orthorhombic InAl₃Sc₆N₁₀ in #38 by PET-OMat-S (machine-learned potential) → E_form -1.4 eV atom⁻¹
monoclinic WMoHf₂O₁₀ in #8 by WC (remark: doubtful: it includes the strain energy of another functional's geometry) → E_form -2.6 eV atom⁻¹
ZnSn3O4 in I4mm, sheet, 2 layers by PBE+D3(BJ)+U → electron effective mass 0.82 m_e
trigonal WNbS₂Se₂ in #156 by PBE+D3(BJ) → unit cell dimension a 3.287 Å, unit-cell edge length c 12.34 Å
In3GaSe4 in Pm, sheet, 2 layers by PBE+D3(BJ) (remark: doubtful) → directionally averaged hole effective mass (harmonic mean) 2.418 m_e
monoclinic InYTe₂Cl₂ in #7, sheet, 1 layer thick by PET-OMat-S+D3(BJ) (machine-learned potential) → E_form -1.3 eV atom⁻¹
Rb2PdC2 in P-3m1, (11-20) surface, 10.9 Å film by r²SCAN (remark: doubtful: it includes the strain energy of another functional's geometry) → specific surface energy 0.3 J/m2
monoclinic ordered Al₁.₅Ga₀.₅O₃ in #8, H atom occupying an O lattice site (site 3 of 6), 1 out of 24 by r²SCAN → unit cell dimension a 11.97 Å, lattice parameter b 2.981 Å, unit-cell edge length c 5.714 Å, ⟨dNN⟩ (dopant site, 4-fold coordination) 2.159 Å, per-atom volume change ΔV/V0 2.146 %
monoclinic zirconium disulfide (ZrS₂) in #14, (001) surface, thickness t = 12.4 Å by PBEsol → electron affinity (EA) 4.5 eV
trigonal NiTeSe in #156, (112̄0) surface, thickness t = 7.4 Å by PBEsol → mean NN distance 2.366 Å, height difference between the highest and lowest nuclei in the film 5.834 Å, smallest interatomic separation 2.294 Å
tetragonal GaZnNi₂ in #123, (110) surface, thickness t = 10.1 Å by PBE → DOS near EF (about ±0.2 eV) 0.561 states/eV per atom
trigonal PbGeSi₄ in #156, neutral Si monovacancy (site 2 of 4), cell size N_atoms = 24 by r²SCAN → DOS near EF (about ±0.4 eV) 0.211 states/eV per atom
rhombohedral Zr₂BC in #166, (101̄0) surface, thickness t = 4.8 Å by PBE → calculated energy band gap 0.0 eV
WMoS2Te2 in Cm, sheet, 1 layer by rVV10 → E_form -0.4 eV atom⁻¹
orthorhombic ordered Ru₂Ge₀.₅Si₀.₅ in #31 by LDA (remark: doubtful: it includes the strain energy of another functional's geometry) → E_form -0.2 eV atom⁻¹
monoclinic PdPtTe₄ in #14, neutral antisite Te on the Pd sublattice, 24-atom host supercell, chemical potentials taken from the elemental phases by rev-vdW-DF2 (remark: doubtful) → formation enthalpy 2.8 eV
hexagonal MoZrN₂ in #187 by r²SCAN → unit cell dimension a 3.641 Å, unit-cell edge length c 4.473 Å
SrCa in P4/mmm by AM05 → calculated energy band gap 0.0 eV
orthorhombic ordered AlP₀.₅As₀.₅ in #31 by PET-OMat-S (machine-learned potential) → E_form -0.6 eV atom⁻¹
B1 lead selenide by SevenNet-l3i5 (machine-learned potential) → E_form -0.6 eV atom⁻¹; vs experiment: formation enthalpy -24.6 kcal/mol (clausthalite)
monoclinic ordered Zr₀.₅Ti₀.₅H₂ in #12, neutral C interstitial defect, 24-atom host supercell, chemical potentials taken from the elemental phases by SevenNet-l3i5 (machine-learned potential) (remark: doubtful) → formation enthalpy 1.4 eV
trigonal Ga₂InAs₂Sb in #156, (112̄0) surface, thickness t = 4.2 Å by PBEsol → mean NN distance 2.485 Å, height difference between the highest and lowest nuclei in the film 2.853 Å, smallest interatomic separation 2.415 Å
monoclinic La₂SrS₂Se₂ in #9, P atom occupying a S lattice site (site 1 of 2), 25% P-doped by LAK → highest spin moment of any atom 0.270 μ_B
L12 Au₃Pt by SevenNet-0 (machine-learned potential) → alloy formation energy referenced to the Fm3̄m phases of platinum and gold 19.12 meV atom⁻¹
rhombohedral CuBa₂O₂Cl in #166, neutral Cl monovacancy, cell size N_atoms = 24 by PBEsol → mean radial displacement of the defect's first coordination shell (positive outward) 0.004 Å, maximum displacement of a host atom from its unrelaxed position 0.005 Å
alpha-SnO in P4/nmm, Al substituting for Sn, 1 in 16 by MACE-MPA-0 (machine-learned potential) (remark: doubtful: it includes the strain energy of another functional's geometry) → ΔE_sub -1.4 eV
tetragonal IrRu in #123, (110) surface, thickness t = 11.4 Å by LDA (remark: doubtful: it includes the strain energy of another functional's geometry) → specific surface energy 3.7 J/m2
molybdenum diselenide (MoSe₂), sheet by BLYP → electron affinity (EA) 3.6 eV
In₃Sb₃SeS₅Te₃, sheet by PET-MAD-S 1.6 (machine-learned potential) (remark: doubtful: the cell and its end members may not have kept one structure) → ΔE_mix vs. isostructural 2D InSbSe₂Te and 2D InSbS₂Te 2.618 meV atom⁻¹
tetragonal tin(IV) fluoride (SnF₄) in #139, sheet, number of layers: 2 by HSE06@PBE → calculated Eg (direct) 6.119 eV
cubic Mg₄NaRb₃F₁₂ in #229 by vdW-DF-cx (remark: doubtful) → directionally averaged hole effective mass (harmonic mean) 2.671 m_e
monoclinic ordered Hf₀.₅Ti₀.₅O₂ in #12 by SevenNet-l3i5 (machine-learned potential) → atomic volume 13 A^3/atom